Calculated properties

An O atom (bonded to 3 Ga at 1.88 to 2.02 Å) in amorphous multicomponent oxide with In, Ga and Zn cations in a mole ratio of 2:3:1 (defect-free quenched configuration #2) was studied in r2SCAN (remark: such values missed their lab check; a learned potential made the glass), where its C_Q (e²qQ/h) of ¹⁷O equals 5.16 MHz and its quadrupolar asymmetry equals 0.30.
An O atom (bonded to 1 In and 3 Zn; 3.41 Å from the defect) at an O vacancy (charge 0; the missing O was bonded to 4 Zn; nearest metals Zn at 1.7 Å, Zn at 1.9 Å, Zn at 1.9 Å, Zn at 3.0 Å and In at 3.4 Å) in amorphous multicomponent oxide with In, Ga and Zn cations in a mole ratio of 1:1:4 was studied in LAK on r2SCAN geometries (remark: such values missed their lab check; a learned potential made the glass; the sign means little, as η is near 1), where its C_Q (e²qQ/h) of ¹⁷O equals -2.81 MHz.
An O atom (bonded to 3 In and 1 Zn; 3.18 Å from the defect) at interstitial H (charge -1; as a hydroxyl; nearest metals Zn at 2.3 Å, Zn at 2.4 Å, Zn at 2.8 Å, Zn at 2.8 Å and In at 2.8 Å) in amorphous multicomponent oxide with In, Ga and Zn cations in a mole ratio of 5:1:6 was studied in LAK on r2SCAN geometries (remark: such values missed their lab check; a learned potential made the glass; it may ionize in a larger cell; metals trap two of the electrons, and in HSE06 such forms are almost never as stable as charge +1; includes a lasting rearrangement of the glass), where its C_Q (e²qQ/h) of ¹⁷O equals -1.53 MHz.
An O atom (bonded to 1 In and 2 Ga; 3.18 Å from the defect) at an O vacancy (charge +2; the missing O was bonded to 1 In, 1 Ga and 2 Zn; nearest metals Ga at 2.2 Å, In at 2.4 Å, Zn at 2.7 Å, Zn at 2.9 Å and Ga at 3.3 Å) in a-InGaZnO4 (cooling rate 270 K/ps) was studied in r2SCAN (remark: such values missed their lab check; a learned potential made the glass), where its C_Q (e²qQ/h) of ¹⁷O equals 5.26 MHz and its quadrupolar asymmetry equals 0.32.
An O atom (bonded to 2 Ga; to 1 In and 2 Ga without the defect; 2.70 Å from the defect) at an O vacancy (charge 0; the missing O was bonded to 1 In and 2 Ga; nearest metals In at 1.6 Å, Ga at 1.7 Å, Ga at 2.1 Å, Ga at 3.5 Å and Ga at 3.7 Å) in amorphous multicomponent oxide with In, Ga and Zn cations in a mole ratio of 1:2:1 was studied in HSE06 on r2SCAN geometries (remark: such values missed their lab check; a learned potential made the glass; the sign means little, as η is near 1), where its C_Q (e²qQ/h) of ¹⁷O equals -4.99 MHz.
An O atom (bonded to 2 In and 1 Ga; 2.81 Å from the defect) at an O vacancy holding two H (charge 0; as two H on metals; the missing O was bonded to 1 In and 2 Ga; nearest metals Ga at 1.8 Å, In at 2.1 Å, Ga at 2.9 Å, Ga at 3.0 Å and Ga at 3.3 Å) in amorphous In-Ga-O with In:Ga = 1:1 was studied in HSE06 on r2SCAN geometries (remark: such values missed their lab check; a learned potential made the glass; includes a lasting rearrangement of the glass), where its C_Q (e²qQ/h) of ¹⁷O equals 5.81 MHz.
An O atom (bonded to 2 In and 2 Zn; 3.31 Å from the defect) at interstitial H (charge -1; as H on metal; nearest metals Ga at 1.7 Å, Zn at 2.0 Å, Zn at 2.4 Å, Zn at 2.8 Å and Zn at 3.2 Å) in amorphous multicomponent oxide with In, Ga and Zn cations in a mole ratio of 2:1:3 was studied in LAK on r2SCAN geometries (remark: such values missed their lab check; a learned potential made the glass; usually not the lowest form at this charge), where its C_Q (e²qQ/h) of ¹⁷O equals 3.15 MHz.
An O atom (bonded to 2 In and 1 Zn; to 2 In and 2 Zn without the defect; 2.54 Å from the defect) at an O vacancy holding one H (charge +1; as H on metal; the missing O was bonded to 2 In and 2 Zn; nearest metals Zn at 1.8 Å, Zn at 2.3 Å, In at 2.5 Å, In at 2.6 Å and Zn at 2.8 Å) in amorphous In-Zn-O with In:Zn = 1:3 was studied in HSE06 on r2SCAN geometries (remark: such values missed their lab check; a learned potential made the glass), where its C_Q (e²qQ/h) of ¹⁷O equals 4.96 MHz.
Within LAK on r2SCAN geometries, an O atom (bonded to 2 Ga and 2 Zn; 3.60 Å from the defect) at an O vacancy (charge 0; the missing O was bonded to 1 In and 3 Ga; nearest metals Ga at 1.4 Å, Ga at 1.5 Å, Ga at 2.4 Å, In at 2.4 Å and Ga at 3.2 Å) in amorphous multicomponent oxide with In, Ga and Zn cations in a mole ratio of 1:3:2 (remark: such values missed their lab check; a learned potential made the glass) is found to have a C_Q (e²qQ/h) of ¹⁷O of 3.84 MHz.
Within HSE06 on r2SCAN geometries, an O atom (neighbours Zn at 1.88 Å (which has 3 O), Zn at 2.09 Å (4 O), In at 2.13 Å (5 O), In at 2.26 Å (6 O); 2.23 Å from the defect) at an O vacancy (charge +2; the missing O was bonded to 1 Ga and 2 Zn; nearest metals Zn at 1.9 Å, Zn at 2.1 Å, Ga at 2.6 Å, Ga at 3.1 Å and Zn at 3.2 Å) in amorphous multicomponent oxide with In, Ga and Zn cations in a mole ratio of 1:1:2 (remark: such values missed their lab check; a learned potential made the glass) is found to have a C_Q (e²qQ/h) of ¹⁷O of -2.23 MHz and a quadrupolar asymmetry of 0.72.
An O atom (bonded to 2 In and 1 Zn; 3.19 Å from the defect) at interstitial H (charge +1; as a hydroxyl; nearest metals Zn at 2.5 Å, Zn at 2.6 Å, In at 2.8 Å, Zn at 2.9 Å and Zn at 3.0 Å) in amorphous multicomponent oxide with In, Ga and Zn cations in a mole ratio of 2:1:2 was studied in HSE06 on r2SCAN geometries (remark: such values missed their lab check; a learned potential made the glass), where its C_Q (e²qQ/h) of ¹⁷O equals 6.21 MHz.
An O atom (bonded to 2 In and 2 Zn at 1.95 to 2.30 Å) in amorphous multicomponent oxide with In, Ga and Zn cations in a mole ratio of 3:1:2 (defect-free quenched configuration #3) was studied in LAK on r2SCAN geometries (remark: such values missed their lab check; a learned potential made the glass; the sign means little, as η is near 1), where its C_Q (e²qQ/h) of ¹⁷O equals 2.36 MHz.
Within r2SCAN, an O atom (bonded to 1 In and 3 Zn at 1.97 to 2.06 Å) in amorphous In-Zn oxide (In:Zn = 2:1) (defect-free, quenched sample 1) (remark: such values missed their lab check; a learned potential made the glass; the sign means little, as η is near 1) is found to have a C_Q (e²qQ/h) of ¹⁷O of -0.86 MHz and a quadrupolar asymmetry of 0.90.
An O atom (bonded to 2 In and 2 Zn; 2.95 Å from the defect) at interstitial H (charge -1; as a hydroxyl; nearest metals Ga at 2.3 Å, Ga at 2.4 Å, Zn at 2.6 Å, Zn at 2.6 Å and Zn at 2.6 Å) in amorphous In-Ga-Zn oxide (In:Ga:Zn = 2:1:1) was studied in LAK on r2SCAN geometries (remark: such values missed their lab check; a learned potential made the glass; it may ionize in a larger cell; metals trap two of the electrons, and in HSE06 such forms are almost never as stable as charge +1), where its C_Q (e²qQ/h) of ¹⁷O equals -1.47 MHz.
Within r2SCAN, an O atom (bonded to 1 In, 1 Ga and 2 Zn at 1.90 to 2.26 Å) in amorphous multicomponent oxide with In, Ga and Zn cations in a mole ratio of 2:2:1 (defect-free quenched configuration #1) (remark: such values missed their lab check; a learned potential made the glass; the sign means little, as η is near 1) is found to have a C_Q (e²qQ/h) of ¹⁷O of -2.27 MHz and a quadrupolar asymmetry of 0.97.
Within LAK on r2SCAN geometries, an O atom (bonded to 3 In and 1 Zn; 2.46 Å from the defect) at an O vacancy holding two H (charge +2; as one H on metal and a hydroxyl; the missing O was bonded to 3 In; nearest metals In at 1.8 Å, In at 2.3 Å, In at 2.3 Å, In at 3.2 Å and In at 3.6 Å) in amorphous In-Ga-Zn oxide (In:Ga:Zn = 10:1:1) (remark: such values missed their lab check; a learned potential made the glass) is found to have a C_Q (e²qQ/h) of ¹⁷O of 1.75 MHz.
An O atom (bonded to 3 In; 3.39 Å from the defect) at interstitial H (charge -1; as H on metal; nearest metals In at 1.9 Å, In at 2.0 Å, Ga at 3.0 Å, In at 3.1 Å and In at 3.4 Å) in amorphous In-Ga-O with In:Ga = 3:1 was studied in r2SCAN (remark: such values missed their lab check; a learned potential made the glass; usually not the lowest form at this charge; includes a lasting rearrangement of the glass), where its C_Q (e²qQ/h) of ¹⁷O equals 4.79 MHz and its quadrupolar asymmetry equals 0.26.
Within LAK on r2SCAN geometries, an O atom (bonded to 4 In; 3.85 Å from the defect) at interstitial H (charge -1; as H on metal; nearest metals In at 1.7 Å, In at 1.9 Å, In at 2.7 Å, In at 2.8 Å and In at 3.4 Å) in amorphous In-Zn oxide (In:Zn = 1:1) (remark: such values missed their lab check; a learned potential made the glass; usually not the lowest form at this charge) is found to have a C_Q (e²qQ/h) of ¹⁷O of -1.33 MHz.
Within r2SCAN with semicore states, an O atom (bonded to 3 In at 2.08 to 2.10 Å) in amorphous In-Ga-O with In:Ga = 2:1 (defect-free quenched configuration #1) (remark: such values missed their lab check; a learned potential made the glass) is found to have a C_Q (e²qQ/h) of ¹⁷O of 5.03 MHz.
An O atom (bonded to 1 In, 1 Ga and 2 Zn; 3.80 Å from the defect) at interstitial H (charge +1; as a hydroxyl; nearest metals Ga at 2.5 Å, In at 2.5 Å, In at 2.6 Å, Ga at 2.7 Å and In at 2.8 Å) in amorphous multicomponent oxide with In, Ga and Zn cations in a mole ratio of 4:2:3 was studied in HSE06 on r2SCAN geometries (remark: such values missed their lab check; a learned potential made the glass), where its C_Q (e²qQ/h) of ¹⁷O equals -2.75 MHz.
An O atom (bonded to 3 In and 1 Zn; 3.55 Å from the defect) at interstitial H (charge -1; as a hydroxyl; nearest metals In at 2.5 Å, Zn at 2.7 Å, In at 2.7 Å, In at 2.8 Å and In at 3.1 Å) in amorphous In-Ga-Zn oxide (In:Ga:Zn = 3:1:1) was studied in r2SCAN (remark: such values missed their lab check; a learned potential made the glass; it may ionize in a larger cell; metals trap two of the electrons, and in HSE06 such forms are almost never as stable as charge +1; includes a lasting rearrangement of the glass), where its C_Q (e²qQ/h) of ¹⁷O equals 2.73 MHz and its quadrupolar asymmetry equals 0.43.
Within r2SCAN, an O atom (bonded to 1 Ga and 3 Zn; 2.85 Å from the defect) at an O vacancy (charge 0; the missing O was bonded to 2 Ga and 2 Zn; nearest metals Ga at 1.4 Å, Ga at 1.6 Å, Zn at 2.1 Å, Zn at 2.5 Å and Zn at 3.3 Å) in amorphous multicomponent oxide with In, Ga and Zn cations in a mole ratio of 1:3:6 (remark: such values missed their lab check; a learned potential made the glass) is found to have a C_Q (e²qQ/h) of ¹⁷O of -1.64 MHz and a quadrupolar asymmetry of 0.76.
Within r2SCAN with semicore states, an O atom (bonded to 3 Ga at 1.86 to 1.97 Å) in non-crystalline Ga2O3 (defect-free quenched configuration #2) (remark: such values missed their lab check; a learned potential made the glass) is found to have a C_Q (e²qQ/h) of ¹⁷O of 6.11 MHz.
An O atom (bonded to 3 Ga; 3.12 Å from the defect) at an O vacancy (charge 0; the missing O was bonded to 2 Ga and 1 Zn; nearest metals Zn at 1.6 Å, Ga at 1.6 Å, Ga at 2.7 Å, Zn at 3.7 Å and Ga at 3.7 Å) in amorphous Ga-Zn oxide (Ga:Zn = 1:1) was studied in LAK on r2SCAN geometries (remark: such values missed their lab check; a learned potential made the glass; the sign means little, as η is near 1), where its C_Q (e²qQ/h) of ¹⁷O equals -6.09 MHz.